{"formula": "Pd12Au3Ga", "sg": "P4/mmm, tetragonal", "xc": "DFT-r2SCAN", "formation enthalpy [eV/atom]": -0.2}
{"formula": "NaBi2FeO6", "sg": "R3", "xc": "r2SCAN+U", "absolute local spin moment on Fe including SOC [μB]": 3.96}
{"formula": "Y3Co2Pd", "sg": "P4/mmm", "xc": "DFT-r2SCAN", "shear modulus [GPa]": 46.2, "E-modulus [GPa]": 117, "Poisson's ratio": 0.26, "crystallographic density D_x [g cm⁻³]": 6.75, "incompressibility K [GPa]": 83.0, "Ranganathan–Ostoja-Starzewski anisotropy index": 0.09}
{"formula": "C12H10Br2N2", "sg": "P21/c", "xc": "r2SCAN+rVV10", "ratio of bulk to shear moduli (K/G)": 2.57, "longitudinal wave speed c_L [km s⁻¹]": 3.13, "shear-wave speed c_s [km s⁻¹]": 1.59, "average elastic wave velocity v_m [km s⁻¹]": 1.78, "Debye temperature [K]": 240, "minimum phonon thermal conductivity [W m⁻¹ K⁻¹]": 0.72}